{"formula": "CH₃OH on η2-CuAl(001) with mixed Al/Cu termination (cell axes ordered b < c < a)", "xc": "optB88-vdW//rev-vdW-DF2", "remark": "the same calculation in rev-vdW-DF2 missed its lab check", "Ead (negative = bound) [eV]": -1.02, "formation energy referenced to gas-phase CH₄, H₂O and H₂ [eV]": 0.13}
{"formula": "α-aluminum(III) oxide", "case": "H in an interstitial position adjacent to a C substitutional on Al (Hᵢ–C(Al)), charge-state-specific ground-state geometry", "xc": "HSE06", "remark": "not checked against measurements", "relaxation volume ΔV_rel of the 0 charge state [Å^3]": 1.8, "formation energy sensitivity to equibiaxial tensile strain in the (001) plane for the defect with charge 0, ∂E_form/∂ε [meV/%]": 149, "strain derivative of the defect formation energy under uniaxial tension along [100], charge state 0 [meV/%]": 52}